r²SCAN run on SnRhSr (space group P4/nmm) finished: formation energy = -0.68 eV/atom
LDA run on MgHfZrAg, (110) film, about 9 Å thick, with Li for the outermost Ag finished: density of states within about 0.2 eV of the Fermi level = 1.069 states/eV per atom
r²SCAN run on Pd₃PtTe₈ (space group P3̄m1), (101̄0) surface, d_slab = 7.0 Å finished: density of states within about 0.2 eV of the Fermi level = 0.192 states/eV per atom
PBEsol run on Pt₅Cr (space group Cmmm), (010) surface, d_slab = 11.7 Å finished: work function = 5.46 eV